HSE06 run on columbite-type stannic oxide finished: median energy of the optical transitions = 10.87 eV
LDA run on Co2PdNi3 (P3m1) finished: density of states within about 0.4 eV of the Fermi level = 1.338 states/eV per atom, spin polarisation near the Fermi level = -61.74 %, largest spin moment on one atom = 1.698 μB
r2SCAN run on Pt10CdIn (Cmmm), 1 + 1 superlattice (remark: doubtful: the average over energy may be far from the value at the Fermi level itself, and can even change the other way) finished: density of states within about 0.4 eV of the Fermi level = 0.811 states/eV per atom
WC run on cesium cyanide (R3m) finished: formation energy = -0.23 eV per atom; vs expt.: CsCN (Pm-3m): formation enthalpy -27 kcal/mol (298 K)
SCAN run on RuWO4 (Cmmm), 1 + 1 superlattice finished: volume = 10.8 Å³ per atom
r2SCAN run on ordered ScMnSi0.75Ge0.25 (Pm) finished: formation energy = -0.67 eV per atom
MACE-MPA-0 (machine-learned potential) run on CoPt2NiAl4 (Pmmm) (remark: doubtful: it relaxed to a cell whose proportions differ from the given one's by over 8%) finished: formation energy = -0.78 eV per atom
r2SCAN run on Mo2Ni3Pt3 (R-3m), 1 + 1 superlattice (remark: doubtful) finished: magnetic moment = 0.50 μB per atom
v2-sregTM run on W2B3 (Cmcm) finished: density of states within about 0.4 eV of the Fermi level = 0.388 states/eV per atom
r2SCAN run on Hf4Fe3Ir (P4/mmm) finished: density of states within about 0.4 eV of the Fermi level = 0.571 states/eV per atom, spin polarisation near the Fermi level = 21.01 %, largest spin moment on one atom = 1.134 μB, orbital moment of the most magnetic element = 0.019 μB
MACE-MPA-0 (machine-learned potential) run on ordered Hf0.5Ti0.5Ag (Pmm2), 3 + 3 superlattice finished: shear modulus (Hill average) = 46.70 GPa, Young's modulus (Hill average) = 124.1 GPa, Poisson's ratio (Hill average) = 0.329, longitudinal speed of sound in a polycrystal = 4.284 km/s, transverse speed of sound in a polycrystal = 2.164 km/s, elastic Debye temperature = 273.6 K
PBEsol run on BaAg2SbAs (I4mm), 3 + 3 superlattice finished: volume = 24.5 Å³ per atom
PET-OMat-S (machine-learned potential) run on Ni2MnFe (P4/mmm), 1 + 1 superlattice (remark: not the ground state) finished: bulk modulus = 92 GPa
PET-OMat-S (machine-learned potential) run on Pu2Ir3Rh3B4 (P6/mmm), 2 + 2 superlattice finished: formation energy = -0.57 eV per atom
PBEsol run on Rb2Sn2AsBi (P3m1) finished: volume = 36.3 Å³ per atom
r²SCAN-L run on Hf3Zr3PtPd (R3), 1 + 1 superlattice (remark: doubtful: it includes the strain energy of another functional's geometry) finished: formation energy = -0.37 eV per atom
PBEsol run on Sc3Ru2Fe (P4/mmm) finished: theoretical band gap = 0.00 eV
r2SCAN run on BaMgBiH (P4/nmm) finished: theoretical band gap = 1.08 eV
r2SCAN run on Y6ZnCdN2 (Pmma), 2 + 2 superlattice finished: mean distance from Cd to its 8 nearest neighbours = 3.172 Å
r2SCAN run on Ba2Cu2BiAs (P-3m1), 2 + 2 superlattice finished: density = 6.763 g/cm³, mean distance to the nearest neighbour = 2.909 Å, lattice constant a = 4.543 Å, lattice constant c = 18.84 Å, mean distance from Bi to its 3 nearest neighbours = 2.623 Å, mean distance from As to its 3 nearest neighbours = 2.623 Å
WC run on rutile VO2 (P42/mnm) finished: magnetic moment = 0.33 μB per atom
HSE06 run on ordered Cs0.5Rb0.5CuS0.5Se0.5 (Cm), 2 + 2 superlattice finished: electron effective mass = 0.44 electron masses
MS-B86bl run on C15 TiCr2 finished: formation energy = 0.00 eV per atom
r2SCAN run on MgCdTe2 (P-6m2), 4 + 4 superlattice finished: volume = 27.4 Å³ per atom